DFT results

HSE06 gives LiTl₂LuF₆ (R3̄m, #166) a calculated minimum direct energy gap of 5.90 eV, a calculated Eg^SOC of 5.54 eV, a density of 6.67 g cm⁻³ and a decomposition energy (negative if stable) of 30 meV per atom.
r²SCAN+rVV10 gives NaYCl₄ (P2/m, #10) a density of 2.63 g cm⁻³, a decomposition energy (negative if stable) of 21 meV per atom and an E_coh per atom of 4.29 eV per atom.
r2SCAN gives Mg4S9 (P1) a calculated minimum direct energy gap of 2.16 eV.
PBE predicts that Cs₃Fe₄O₇(OH)·H₂O (P1, #1) has a magnetic moment of 0.00 μ_B/atom.